Within r²SCAN+rVV10, the Ta5TiS (001) surface in P4/nmm, tetragonal is found to have a specific surface energy of 0.31 J/m².